Computed values

According to vdW-DF, ZrVS3Se (Pm, #6) (+1.5% uniaxial strain along [010], other dimensions held) has a calculated band gap of 0.0 eV.